Formula & Space group & Method & Remark & Result & lab value \\
\hline
VTcBr₆ & P4₂/m & r²SCAN+U+rVV10 & - & volume 28.6 Å³ per atom & - \\
CsTiO(PO₄) & P3̄ & r2SCAN & - & volume 16.9 Å³ per atom & - \\
PdPtGe & P4/nmm & r2SCAN & the crystal is unstable & energy given off on taking up solid S 0.96 eV per atom & - \\
LaYN₂ & R3̄m & PBE & - & shear modulus 87 GPa; Young's modulus 216 GPa & - \\
NiS2 & C2/m & PBE & - & density 2.79 g/cm³; cohesive energy 3.86 eV/atom & NiS2 (vaesite, pyrite type, Pa-3): density = 4.45 g/cm³ (X-ray density from cell) \\
La₃Ti₂N₅I₂ & I4/mmm & HSE06 with spin-orbit coupling & - & calculated band gap 2.01 eV & - \\
Hf5Ni2Bi & I4/mcm & r2SCAN & - & largest atomic moment 0.24 μB; magnetisation 0.08 T; size of the spin polarisation at Fermi level 21 %; lead of parallel spins over the best other order 13 meV per magnetic atom & - \\
BeNi₂F₉ & P1 & r²SCAN+U & - & density 3.80 g/cm³; energy above competing phases 44 meV/atom & - \\
EuCuScTe₃ & Cmcm & r²SCAN+rVV10 & - & density 6.65 g/cm³; energy above competing phases -7 meV/atom; cohesive energy 4.33 eV/atom & - \\
KYVO₄ & P4/nmm & r²SCAN+U & - & net magnetic moment 0.00 μB per atom & - \\
ScZrAl2 & Amm2 & r2SCAN & - & density 3.99 g/cm³; cohesive energy 4.68 eV/atom; states at Fermi level 0.71 per eV per atom & - \\
YTa₄Fe₈ & P6/mmm & r2SCAN & - & volume 14.6 Å³ per atom & - \\
GdPt₂Ge₂ & C2/m & r2SCAN & - & net magnetic moment 0.00 μB per atom & - \\
La₂Mn₂Co₁₅ & R3̄m & r2SCAN & - & calculated band gap 0.00 eV & - \\
KMo₂O₆ & P4/m & r²SCAN+U & the magnetic order is undecided & largest atomic moment 0.32 μB; magnetisation 0.03 T; size of the spin polarisation at Fermi level 2 % & - \\
VF₅ (vanadium pentafluoride) & I4/m & r²SCAN+U+rVV10 & - & calculated band gap 3.07 eV & - \\